Relaxed structures from a DFT study of a Ga vacancy near the interface of HfO2 on GaAs(110)

They can include metastable forms and reference structures, such as a clean host or a free molecule. Learned potentials proposed many of the starting structures, and made any amorphous part.

A periodic cell (As48Ga47H4Hf39O78, net moment 1 μB), relaxed in r2SCAN:
216
Lattice="11.3358 0 0 0 12.0234 0 -0.0142 0.5917 27.5038" pbc="T T T"
Ga 8.191 2.276 0.107
As 1.082 0.263 0.311
As 6.891 4.38 0.284
As 1.205 4.204 0.46
Ga 8.704 10.361 0.464
Ga 8.481 6.186 0.609
As 1.422 8.289 0.719
As 7.308 8.336 0.656
Ga 2.462 2.195 0.835
Ga 2.563 6.18 0.809
Ga 5.772 0.047 2.122
As 9.741 2.219 2.247
As 4.133 10.182 2.253
As 4.331 2.115 2.355
Ga 5.647 4.229 2.395
Ga 11.248 0.275 2.493
Ga 11.209 4.141 2.53
As 4.285 6.222 2.498
Ga 5.627 8.291 2.498
As 9.909 6.208 2.559
Ga 11.311 8.224 2.614
As 9.943 10.245 2.552
As 7.011 0.163 4.32
Ga 8.432 2.171 4.327
As 1.414 0.201 4.434
Ga 2.871 2.167 4.421
As 1.436 4.173 4.416
As 7.031 4.176 4.425
Ga 2.865 10.218 4.357
Ga 2.836 6.208 4.487
Ga 8.432 6.188 4.501
As 1.435 8.215 4.55
As 7.053 8.217 4.493
Ga 8.458 10.229 4.489
As 9.885 2.182 6.339
Ga 5.653 0.168 6.362
As 4.25 2.177 6.444
Ga 11.327 4.176 6.402
As 4.215 10.212 6.425
Ga 11.326 0.197 6.456
Ga 5.646 4.192 6.451
As 4.245 6.198 6.493
As 9.902 6.186 6.46
Ga 5.641 8.219 6.483
Ga 11.319 8.199 6.516
As 9.912 10.209 6.475
Ga 8.486 2.187 8.361
As 1.429 4.194 8.383
As 7.064 4.184 8.449
Ga 2.803 10.216 8.446
As 7.086 12.19 8.357
As 1.382 0.188 8.488
Ga 2.818 2.172 8.454
Ga 2.836 6.201 8.502
Ga 8.484 6.191 8.462
As 1.412 8.191 8.505
As 7.073 8.21 8.473
Ga 8.519 10.197 8.496
As 9.952 2.207 10.336
Ga 5.652 12.194 10.34
Ga 0.041 4.201 10.374
Ga 5.609 4.182 10.444
As 4.218 2.16 10.47
As 4.241 6.213 10.521
As 9.911 6.177 10.452
Ga 0.03 8.15 10.533
Ga 5.628 8.24 10.46
As 4.178 10.222 10.465
As 9.974 10.168 10.507
Ga 0.001 12.215 10.548
As 7.256 12.188 12.207
Ga 8.479 2.278 12.258
As 1.507 4.173 12.332
As 7.014 4.196 12.438
Ga 8.37 6.217 12.363
As 7.01 8.234 12.459
Ga 8.554 10.129 12.503
Ga 2.723 10.215 12.5
Ga 2.897 2.135 12.582
As 1.441 8.119 12.567
As 1.351 12.237 12.641
Ga 2.956 6.147 12.653
Ga 5.66 12.107 13.942
As 10.002 2.334 14.205
Ga 11.312 4.491 14.155
As 9.664 6.241 14.406
Ga 11.169 8.195 14.42
As 4.144 10.232 14.414
Ga 5.688 4.162 14.533
Ga 5.634 8.249 14.515
As 4.328 2.07 14.571
Ga 11.116 12.228 14.639
As 9.782 10.194 14.683
As 4.287 6.185 14.752
H 8.949 2.399 15.289
O 1.152 5.046 15.43
O 6.488 11.68 15.595
H 6.588 8.476 15.729
O 7.032 4.125 15.95
O 0.41 8.017 16.31
O 0.095 0.722 16.518
Hf 4.382 11.925 16.631
Hf 8.341 5.618 16.736
Hf 1.581 6.253 16.821
O 8.676 7.903 17.211
O 9.085 3.825 17.307
Hf 10.259 9.07 17.337
O 6.543 6.303 17.424
Hf 7.256 11.62 17.38
O 3.097 1.189 17.483
O 5.869 1.198 17.466
O 2.751 10.752 17.491
Hf 6.939 2.869 17.615
O 3.249 7.495 17.632
O 8.541 1.32 17.671
Hf 10.406 2.332 17.656
O 2.905 4.92 17.706
O 5.393 10.516 17.785
O 9.005 10.67 17.819
O 5.105 3.779 17.852
Hf 4.653 5.948 18.012
O 0.256 5.541 18.051
Hf 1.308 12.191 18.071
O 1.095 2.463 18.213
Hf 3.219 3.023 18.388
Hf 3.721 9.296 18.493
O 8.733 5.958 18.739
O 0.1 10.414 18.674
Hf 7.437 7.584 18.925
O 10.819 0.931 19.139
O 10.638 7.944 19.061
O 5.298 7.768 19.221
O 7.267 11.809 19.485
Hf 10.563 5.937 19.643
Hf 9.334 11.691 19.621
O 7.18 3.218 19.654
O 10.444 3.468 19.689
O 2.176 9.064 19.87
O 7.713 9.294 19.876
O 1.94 0.677 20.003
O 4.345 2.139 20.049
O 4.962 5.228 19.968
O 2.261 3.757 20.053
O 4.21 10.401 20.232
Hf 0.19 9.149 20.377
Hf 0.739 2.412 20.462
Hf 6.296 10.493 20.651
O 7.277 6.828 20.818
Hf 8.794 3.406 20.936
O 8.963 1.264 20.982
Hf 5.549 3.447 20.951
O 0.679 6.383 21.053
O 10.162 10.589 21.085
Hf 3.512 0.552 21.249
O 9.429 5.292 21.229
Hf 5.288 6.791 21.26
O 3.311 7.046 21.396
Hf 2.283 5.172 21.556
O 5.456 12.133 21.61
O 10.054 8.026 21.704
O 5.327 8.822 21.842
Hf 3.148 9.143 21.767
O 0.204 1.285 22.122
O 7.241 4.354 22.117
O 0.962 3.671 22.155
O 4.128 4.28 22.229
O 1.155 8.912 22.24
O 7.589 10.89 22.314
O 2.963 1.826 22.64
Hf 8.206 6.279 22.579
O 3.086 11.037 22.604
O 5.981 2.335 22.707
Hf 9.207 9.565 22.743
Hf 9.697 0.915 22.874
O 9.347 3.006 22.861
Hf 0.222 7.251 23.091
O 5.902 6.497 23.177
O 7.74 8.277 23.318
O 1.809 5.896 23.385
Hf 6.306 12.294 23.4
O 10.027 6.03 23.619
Hf 1.002 2.404 23.814
O 10.068 11.139 23.784
Hf 4.263 3.062 23.949
O 3.578 8.609 23.85
Hf 5.773 8.645 23.906
Hf 7.62 3.202 24.009
O 7.951 1.155 24.067
O 10.249 8.594 24.212
O 5.555 10.612 24.214
O 7.846 5.333 24.489
O 4.705 1.026 24.562
O 10.734 1.442 24.63
Hf 3.463 11.496 24.577
O 1.724 12.487 24.713
O 4.038 5.07 24.771
O 0.243 4.204 24.92
O 2.512 3.187 24.954
O 5.943 3.544 25.032
Hf 5.854 5.702 25.193
O 0.874 7.24 25.194
Hf 2.082 5.294 25.289
O 0.986 9.853 25.256
Hf 9.865 5.085 25.386
Hf 11.313 11.612 25.351
O 5.73 7.629 25.574
Hf 2.627 8.61 25.655
O 8.844 3.388 25.808
Hf 10.79 8.545 26.107
O 3.545 10.278 26.09
O 3.111 6.785 26.444
O 9.745 6.78 26.58
O 10.053 10.43 26.603
H 6.398 8.928 26.962
H 0.053 1.88 27.298
As 7.047 0.691 27.466

A periodic cell (As48Ga47H4Hf39O78, charge -2, net moment 1 μB), relaxed in r2SCAN:
216
Lattice="11.3358 0 0 0 12.0234 0 -0.0142 0.5917 27.5038" pbc="T T T"
As 7.033 0.11 0.05
Ga 8.186 2.266 0.084
As 6.898 4.371 0.3
As 1.239 0.02 0.442
As 1.404 4.052 0.421
Ga 8.685 10.353 0.468
Ga 8.497 6.168 0.628
As 1.313 8.169 0.639
Ga 2.741 1.987 0.65
Ga 2.604 6.164 0.723
As 7.323 8.323 0.665
As 9.831 2.218 2.183
As 4.157 10.294 2.162
Ga 5.814 0.084 2.261
Ga 0.01 4.129 2.428
Ga 5.648 4.243 2.408
Ga 11.314 0.249 2.505
As 4.365 2.13 2.465
As 9.976 6.178 2.545
As 4.313 6.276 2.453
Ga 5.626 8.375 2.477
Ga 11.332 8.239 2.595
As 9.953 10.255 2.553
Ga 8.53 2.195 4.295
Ga 2.952 10.263 4.295
As 7.11 0.199 4.37
As 1.479 4.196 4.402
As 7.084 4.185 4.412
Ga 2.87 6.239 4.442
As 1.468 0.223 4.46
Ga 2.919 2.198 4.45
Ga 8.484 6.192 4.472
As 7.088 8.227 4.463
As 1.486 8.259 4.517
Ga 8.502 10.23 4.504
As 9.943 2.213 6.337
Ga 5.708 0.19 6.373
Ga 0.04 4.209 6.385
Ga 5.696 4.203 6.438
As 9.946 6.216 6.446
As 4.263 10.233 6.401
Ga 0.035 0.215 6.459
As 4.293 2.193 6.474
As 4.29 6.214 6.46
Ga 0.049 8.22 6.494
Ga 5.691 8.236 6.459
As 9.964 10.221 6.484
As 7.133 0.183 8.368
Ga 8.532 2.207 8.352
As 1.474 4.215 8.374
As 7.108 4.206 8.444
Ga 8.532 6.214 8.45
Ga 2.861 10.232 8.424
As 1.428 0.201 8.494
Ga 2.862 2.189 8.465
Ga 2.891 6.217 8.477
As 1.463 8.206 8.498
As 7.111 8.226 8.463
Ga 8.565 10.208 8.495
As 9.996 2.221 10.33
Ga 5.694 12.209 10.343
Ga 0.084 4.218 10.363
Ga 5.651 4.198 10.44
As 9.951 6.193 10.447
Ga 5.669 8.254 10.448
As 4.256 2.175 10.478
As 4.278 6.227 10.51
Ga 0.08 8.163 10.528
As 4.216 10.236 10.458
As 10.014 10.177 10.508
Ga 0.044 12.224 10.55
As 7.297 12.202 12.203
Ga 8.522 2.292 12.252
As 1.538 4.185 12.328
As 7.049 4.204 12.436
Ga 8.406 6.226 12.36
As 7.046 8.245 12.448
Ga 8.592 10.14 12.504
Ga 2.761 10.227 12.496
Ga 2.926 2.142 12.582
Ga 2.991 6.159 12.646
As 1.472 8.13 12.575
As 1.377 12.244 12.652
Ga 5.71 12.123 13.947
As 10.037 2.348 14.204
Ga 0.007 4.512 14.155
As 9.678 6.245 14.414
Ga 11.19 8.197 14.436
As 4.192 10.242 14.399
Ga 5.706 4.166 14.529
Ga 5.665 8.245 14.503
As 4.356 2.071 14.559
As 4.313 6.188 14.736
As 9.805 10.197 14.683
Ga 11.131 12.235 14.663
H 8.982 2.427 15.286
O 1.199 5.092 15.402
O 6.569 11.713 15.568
H 6.629 8.466 15.707
O 7.023 4.117 15.949
O 0.403 8.02 16.319
O 0.081 0.715 16.528
Hf 4.351 11.932 16.628
Hf 8.322 5.626 16.75
Hf 1.565 6.248 16.857
O 8.657 7.908 17.221
O 9.054 3.821 17.309
O 6.518 6.293 17.416
Hf 10.25 9.074 17.359
Hf 7.222 11.606 17.389
O 3.059 1.203 17.451
O 5.835 1.187 17.458
O 2.748 10.764 17.494
Hf 6.913 2.86 17.622
O 3.23 7.471 17.625
O 8.508 1.316 17.696
Hf 10.38 2.335 17.686
O 2.873 4.902 17.738
O 5.381 10.5 17.693
O 5.075 3.764 17.839
O 8.972 10.662 17.847
O 0.189 5.52 18.019
Hf 4.631 5.925 18.034
Hf 1.292 12.187 18.097
O 1.056 2.475 18.209
Hf 3.204 2.991 18.429
Hf 3.721 9.287 18.5
O 0.107 10.402 18.65
O 8.699 5.964 18.738
Hf 7.394 7.587 18.94
O 10.791 0.909 19.147
O 10.644 7.939 19.052
O 5.271 7.741 19.208
O 7.199 11.814 19.505
Hf 10.53 5.932 19.64
Hf 9.284 11.694 19.649
O 7.145 3.215 19.652
O 10.4 3.453 19.672
O 2.178 9.068 19.857
O 7.678 9.285 19.909
O 1.942 0.748 19.988
O 4.932 5.215 19.972
O 4.344 2.117 20.062
O 2.235 3.737 20.076
O 4.292 10.337 20.178
Hf 0.2 9.143 20.387
Hf 0.698 2.408 20.477
Hf 6.302 10.513 20.737
O 7.229 6.789 20.799
Hf 8.757 3.391 20.935
O 8.927 1.268 20.97
Hf 5.506 3.429 20.976
O 0.647 6.36 21.016
O 10.169 10.59 21.073
O 9.389 5.277 21.212
Hf 5.237 6.792 21.282
Hf 3.402 0.55 21.405
O 3.276 7.025 21.372
Hf 2.254 5.187 21.539
O 10.045 8.031 21.668
Hf 3.143 9.218 21.788
O 5.328 8.818 21.876
O 5.286 11.941 21.892
O 0.128 1.299 22.129
O 0.867 3.702 22.136
O 7.203 4.308 22.111
O 4.097 4.311 22.238
O 1.145 8.823 22.225
O 2.678 11.029 22.314
O 7.65 10.963 22.296
Hf 8.153 6.259 22.569
O 2.852 1.914 22.699
O 5.86 2.313 22.725
Hf 9.184 9.56 22.728
Hf 9.61 0.883 22.883
O 9.287 2.983 22.871
Hf 0.18 7.239 23.079
O 5.888 6.454 23.18
O 7.735 8.235 23.246
O 1.772 5.888 23.363
O 9.961 6.025 23.597
Hf 6.179 12.175 23.649
Hf 0.919 2.47 23.8
O 10.04 11.134 23.798
O 3.637 8.679 23.858
Hf 4.197 3.098 23.951
Hf 7.534 3.163 23.981
Hf 5.787 8.629 23.954
O 7.86 1.138 24.076
O 10.22 8.59 24.188
O 7.801 5.293 24.471
O 6.097 10.454 24.541
O 10.675 1.444 24.628
O 4.606 1.025 24.698
O 4.001 5.093 24.796
O 1.69 12.546 24.838
O 2.44 3.231 24.942
O 0.185 4.24 24.907
O 5.891 3.532 25.049
O 0.841 7.269 25.149
Hf 5.84 5.68 25.199
Hf 2.052 5.384 25.289
O 0.91 9.888 25.281
Hf 9.791 5.067 25.354
Hf 11.237 11.641 25.386
O 5.795 7.585 25.61
Hf 2.608 8.821 25.589
O 8.789 3.357 25.792
Hf 3.248 12.356 25.986
Hf 10.748 8.522 26.1
O 3.558 10.471 26.123
O 3.08 6.949 26.356
O 9.709 6.744 26.562
O 9.997 10.427 26.605
H 6.446 8.908 26.948
H 3.797 2.108 26.955

A periodic cell (As48Ga47H4Hf39O78, charge -1, net moment 2 μB), relaxed in r2SCAN:
216
Lattice="11.3358 0 0 0 12.0234 0 -0.0142 0.5917 27.5038" pbc="T T T"
As 7.029 0.108 0.03
Ga 8.187 2.269 0.067
As 6.907 4.376 0.292
As 1.42 4.07 0.43
Ga 8.679 10.351 0.46
As 1.259 12.013 0.457
Ga 2.741 1.98 0.641
Ga 8.511 6.169 0.614
Ga 2.679 6.151 0.734
As 1.315 8.141 0.709
As 7.324 8.316 0.655
Ga 5.814 0.104 2.227
As 9.83 2.208 2.171
As 4.18 10.244 2.254
Ga 0.013 4.115 2.43
Ga 5.679 4.216 2.406
Ga 11.315 0.24 2.502
As 4.358 2.123 2.459
As 4.34 6.246 2.484
As 9.981 6.168 2.539
Ga 5.662 8.32 2.488
As 9.938 10.257 2.555
Ga 11.305 8.242 2.658
Ga 8.531 2.174 4.289
As 7.091 0.182 4.364
As 1.476 4.178 4.404
As 7.095 4.172 4.415
Ga 2.912 10.245 4.35
As 1.457 0.216 4.467
Ga 2.921 2.182 4.455
Ga 2.868 6.215 4.459
Ga 8.492 6.178 4.482
As 7.099 8.217 4.48
Ga 8.5 10.227 4.514
As 1.479 8.235 4.554
As 9.934 2.197 6.336
Ga 5.7 0.184 6.378
Ga 0.036 4.192 6.389
Ga 5.699 4.19 6.445
As 4.266 10.221 6.419
Ga 0.03 0.206 6.473
As 4.29 2.186 6.476
As 4.288 6.2 6.468
As 9.943 6.2 6.457
Ga 0.033 8.208 6.525
Ga 5.688 8.217 6.47
As 9.958 10.214 6.491
Ga 8.526 2.198 8.355
As 1.468 4.204 8.376
Ga 2.851 10.224 8.44
As 7.127 12.199 8.368
As 1.425 0.194 8.5
Ga 2.858 2.182 8.472
As 7.102 4.195 8.45
Ga 2.884 6.205 8.488
Ga 8.524 6.202 8.459
As 1.46 8.197 8.509
As 7.107 8.217 8.469
Ga 8.557 10.201 8.503
As 9.991 2.215 10.328
Ga 5.685 12.204 10.345
Ga 0.078 4.212 10.367
Ga 5.644 4.191 10.446
As 9.946 6.187 10.45
As 4.25 2.17 10.481
As 4.273 6.22 10.513
Ga 0.071 8.157 10.538
Ga 5.66 8.247 10.454
As 4.212 10.23 10.464
As 10.009 10.172 10.51
Ga 0.037 12.219 10.557
As 7.293 12.198 12.197
Ga 8.515 2.289 12.252
As 1.532 4.182 12.329
As 7.044 4.201 12.436
Ga 8.4 6.222 12.361
As 7.041 8.241 12.448
Ga 8.585 10.137 12.506
Ga 2.752 10.224 12.502
Ga 2.917 2.139 12.585
Ga 2.983 6.154 12.649
As 1.467 8.127 12.576
As 1.371 12.242 12.653
Ga 5.703 12.121 13.94
As 10.029 2.348 14.202
Ga 0 4.511 14.155
As 9.675 6.246 14.411
Ga 11.185 8.199 14.434
As 4.189 10.24 14.399
Ga 5.701 4.166 14.53
Ga 5.66 8.244 14.503
As 4.353 2.07 14.555
As 4.308 6.187 14.735
As 9.799 10.198 14.681
Ga 11.123 12.237 14.662
H 8.971 2.426 15.281
O 1.192 5.09 15.401
O 6.564 11.717 15.561
H 6.628 8.466 15.704
O 7.021 4.121 15.947
O 0.403 8.024 16.315
O 0.082 0.723 16.525
Hf 4.352 11.94 16.622
Hf 8.321 5.629 16.746
Hf 1.568 6.252 16.849
O 8.659 7.91 17.217
O 9.053 3.826 17.306
O 3.064 1.211 17.45
O 6.52 6.297 17.416
Hf 10.25 9.076 17.353
Hf 7.222 11.609 17.379
O 5.839 1.192 17.453
O 2.745 10.772 17.488
Hf 6.916 2.864 17.62
O 3.234 7.477 17.619
O 8.517 1.318 17.698
Hf 10.384 2.343 17.677
O 2.877 4.908 17.732
O 5.381 10.505 17.691
O 5.079 3.77 17.841
O 8.97 10.661 17.838
O 0.199 5.529 18.022
Hf 4.633 5.93 18.031
Hf 1.295 12.199 18.092
O 1.061 2.484 18.205
Hf 3.207 2.999 18.425
Hf 3.72 9.294 18.486
O 8.704 5.969 18.737
O 0.098 10.419 18.651
Hf 7.399 7.592 18.935
O 10.798 0.926 19.146
O 10.646 7.948 19.052
O 5.274 7.744 19.208
O 7.205 11.82 19.496
Hf 10.534 5.938 19.636
Hf 9.292 11.707 19.627
O 7.146 3.222 19.652
O 10.403 3.467 19.668
O 2.174 9.076 19.848
O 7.678 9.288 19.911
O 1.943 0.756 19.987
O 4.924 5.22 19.975
O 4.343 2.126 20.065
O 2.236 3.748 20.073
O 4.288 10.339 20.169
Hf 0.196 9.16 20.379
Hf 0.699 2.418 20.468
Hf 6.299 10.522 20.719
O 7.232 6.791 20.795
Hf 8.759 3.399 20.928
O 8.93 1.276 20.965
Hf 5.507 3.438 20.971
O 0.645 6.366 21.027
O 10.161 10.606 21.068
O 9.394 5.285 21.214
Hf 5.24 6.806 21.27
Hf 3.401 0.56 21.403
O 3.276 7.033 21.372
Hf 2.263 5.192 21.535
O 10.047 8.044 21.666
Hf 3.145 9.227 21.766
O 5.328 8.83 21.87
O 5.289 11.954 21.873
O 0.134 1.307 22.126
O 0.87 3.713 22.136
O 7.205 4.311 22.11
O 4.096 4.311 22.244
O 1.144 8.84 22.224
O 2.693 11.035 22.319
O 7.639 10.965 22.296
Hf 8.156 6.263 22.562
O 2.85 1.919 22.705
O 5.861 2.318 22.727
Hf 9.177 9.578 22.711
Hf 9.615 0.893 22.87
O 9.291 2.989 22.868
Hf 0.186 7.243 23.056
O 5.891 6.461 23.172
O 7.74 8.243 23.24
O 1.774 5.899 23.364
O 9.967 6.042 23.601
Hf 6.184 12.18 23.629
Hf 0.924 2.478 23.789
O 3.64 8.678 23.843
O 10.046 11.14 23.792
Hf 5.801 8.641 23.941
Hf 4.199 3.101 23.951
Hf 7.534 3.166 23.971
O 7.865 1.142 24.069
O 10.206 8.598 24.186
O 7.806 5.298 24.467
O 6.082 10.466 24.54
O 10.681 1.456 24.626
O 4.607 1.021 24.694
O 3.999 5.101 24.8
O 1.692 12.543 24.834
O 2.438 3.239 24.943
O 0.19 4.257 24.917
O 5.894 3.542 25.047
Hf 5.843 5.69 25.18
O 0.865 7.303 25.151
Hf 2.052 5.382 25.282
O 0.913 9.897 25.305
Hf 9.789 5.077 25.35
Hf 11.235 11.66 25.38
Hf 2.621 8.806 25.547
O 5.791 7.595 25.599
O 8.794 3.36 25.789
Hf 3.252 12.343 25.971
Hf 10.751 8.551 26.058
O 3.541 10.451 26.149
O 3.087 6.964 26.37
O 9.738 6.755 26.564
O 9.996 10.437 26.604
H 3.793 2.098 26.944
H 6.431 8.879 26.949

A periodic cell (As48Ga47H4Hf39O78, charge -3), relaxed in r2SCAN:
216
Lattice="11.3358 0 0 0 12.0234 0 -0.0142 0.5917 27.5038" pbc="T T T"
As 7.052 0.164 0.009
As 0.996 0.278 0.192
Ga 8.228 2.301 0.189
As 0.914 4.108 0.243
As 6.879 4.385 0.329
Ga 2.796 10.675 0.287
Ga 8.674 10.403 0.476
Ga 8.419 6.233 0.604
Ga 2.269 6.069 0.746
As 1.303 8.287 0.67
As 7.244 8.384 0.66
As 4.125 2.201 2.074
Ga 5.745 0.34 2.175
Ga 11.255 0.214 2.311
As 9.755 2.206 2.259
As 4.234 10.364 2.281
Ga 5.528 4.153 2.401
Ga 11.211 4.155 2.401
As 4.148 6.194 2.383
Ga 5.507 8.271 2.411
As 9.853 6.2 2.558
Ga 11.228 8.216 2.593
As 9.888 10.243 2.575
Ga 2.938 2.193 4.215
As 7.007 0.215 4.332
As 1.374 0.274 4.343
Ga 8.421 2.209 4.311
As 1.419 4.175 4.338
Ga 2.788 10.297 4.302
As 6.997 4.21 4.404
Ga 2.796 6.218 4.421
As 6.953 8.232 4.437
Ga 8.375 6.223 4.476
As 1.411 8.244 4.501
Ga 8.386 10.234 4.465
Ga 5.624 0.214 6.338
As 9.878 2.218 6.325
Ga 11.324 4.207 6.326
Ga 11.317 0.224 6.373
As 4.196 2.202 6.38
Ga 5.619 4.195 6.417
As 9.884 6.221 6.428
Ga 5.591 8.24 6.443
As 4.18 10.248 6.374
As 9.885 10.233 6.446
As 4.212 6.21 6.453
Ga 11.309 8.233 6.475
As 7.067 0.19 8.346
Ga 8.478 2.209 8.335
As 1.408 4.215 8.348
Ga 2.809 2.192 8.402
As 7.047 4.206 8.431
Ga 8.475 6.215 8.429
As 7.053 8.234 8.437
Ga 2.795 10.245 8.404
As 1.361 0.21 8.45
Ga 2.822 6.218 8.462
As 1.401 8.215 8.485
Ga 8.509 10.221 8.467
As 9.941 2.222 10.326
Ga 0.035 4.218 10.346
Ga 5.649 12.214 10.332
As 4.204 2.178 10.448
Ga 5.609 4.197 10.429
As 9.9 6.197 10.438
Ga 5.628 8.258 10.432
As 4.168 10.24 10.444
As 4.234 6.23 10.495
Ga 0.028 8.169 10.513
As 9.964 10.186 10.496
Ga 0.002 12.232 10.52
As 7.25 12.199 12.218
Ga 8.482 2.289 12.255
As 1.503 4.188 12.318
As 7.01 4.207 12.44
Ga 8.373 6.229 12.358
As 7.007 8.249 12.445
Ga 8.563 10.141 12.501
Ga 2.725 10.23 12.486
Ga 2.906 2.149 12.571
Ga 2.962 6.161 12.628
As 1.436 8.132 12.562
As 1.347 12.253 12.635
Ga 5.665 12.116 13.965
As 10.008 2.338 14.206
Ga 11.317 4.499 14.153
As 9.661 6.245 14.413
Ga 11.178 8.193 14.436
As 4.14 10.241 14.412
Ga 5.695 4.171 14.547
Ga 5.631 8.252 14.502
As 4.326 2.081 14.581
As 4.275 6.193 14.74
As 9.79 10.194 14.694
Ga 11.128 12.233 14.66
H 8.957 2.424 15.289
O 1.15 5.043 15.441
O 6.484 11.665 15.619
H 6.592 8.464 15.714
O 7.043 4.13 15.963
O 0.418 8.006 16.324
O 0.117 0.716 16.533
Hf 4.396 11.897 16.661
Hf 8.352 5.626 16.768
Hf 1.592 6.231 16.849
O 8.688 7.883 17.241
O 9.102 3.822 17.315
O 6.551 6.298 17.445
Hf 10.273 9.055 17.375
Hf 7.276 11.62 17.407
O 3.111 1.17 17.497
O 5.883 1.197 17.479
O 2.768 10.729 17.519
Hf 6.957 2.868 17.634
O 8.551 1.32 17.67
Hf 10.424 2.331 17.698
O 2.926 4.9 17.711
O 3.248 7.473 17.672
O 5.404 10.509 17.813
O 9.026 10.668 17.825
O 5.123 3.774 17.866
O 0.26 5.52 18.069
Hf 4.669 5.935 18.057
Hf 1.323 12.17 18.102
O 1.115 2.445 18.234
Hf 3.246 3 18.419
Hf 3.728 9.271 18.549
O 0.115 10.388 18.695
O 8.74 5.939 18.771
Hf 7.439 7.564 18.983
O 10.831 0.902 19.149
O 10.662 7.921 19.075
O 5.316 7.777 19.241
O 7.282 11.784 19.495
O 7.207 3.208 19.666
O 10.456 3.44 19.7
Hf 10.576 5.921 19.678
Hf 9.348 11.667 19.661
O 2.189 9.063 19.909
O 7.749 9.289 19.878
O 1.974 0.653 20.019
O 5.015 5.235 19.975
O 4.369 2.129 20.053
O 2.292 3.755 20.066
O 4.225 10.37 20.271
Hf 0.208 9.112 20.424
Hf 0.773 2.399 20.489
Hf 6.306 10.46 20.679
O 7.291 6.827 20.869
O 8.973 1.229 20.996
Hf 5.575 3.421 20.969
Hf 8.812 3.389 20.979
O 0.708 6.378 21.051
O 10.185 10.566 21.111
Hf 3.52 0.52 21.321
O 9.46 5.274 21.263
Hf 5.297 6.757 21.337
O 3.329 7.046 21.415
Hf 2.294 5.169 21.597
O 5.481 12.117 21.602
O 10.072 8 21.709
Hf 3.167 9.164 21.844
O 5.353 8.804 21.888
O 0.219 1.255 22.109
O 0.955 3.662 22.142
O 7.278 4.352 22.149
O 4.179 4.322 22.225
O 1.178 8.885 22.272
O 7.558 10.829 22.332
O 2.959 1.876 22.599
O 6.003 2.327 22.675
Hf 8.227 6.253 22.656
O 3.153 11.045 22.69
Hf 9.224 9.547 22.78
Hf 9.722 0.875 22.909
O 9.367 2.974 22.87
Hf 0.214 7.207 23.127
O 5.922 6.486 23.225
O 1.834 5.864 23.418
O 7.763 8.255 23.378
Hf 6.309 12.276 23.41
O 10.039 5.992 23.688
Hf 1.031 2.365 23.813
O 9.998 11.124 23.826
Hf 4.303 3.069 23.946
O 3.602 8.58 23.885
Hf 5.8 8.631 23.966
O 7.952 1.142 24.07
Hf 7.701 3.208 24.087
O 10.301 8.582 24.182
O 5.559 10.606 24.322
O 4.729 1.033 24.479
O 7.852 5.328 24.549
O 10.749 1.425 24.616
O 1.742 12.429 24.671
O 0.273 4.131 24.833
O 4.073 5.028 24.82
Hf 3.521 11.515 24.837
O 2.551 3.139 24.913
O 5.984 3.502 25.035
O 0.834 7.207 25.184
Hf 5.885 5.662 25.274
O 0.977 9.858 25.315
Hf 2.082 5.175 25.353
Hf 9.998 5.068 25.529
Hf -0.001 11.65 25.469
O 5.737 7.598 25.609
Hf 2.538 8.463 25.612
O 8.912 3.401 25.845
Hf 10.722 8.572 26.137
O 3.523 10.071 26.269
O 3.071 6.723 26.448
O 9.618 6.885 26.558
O 9.926 10.383 26.573
H 3.631 12.358 26.656
H 6.358 8.998 26.95
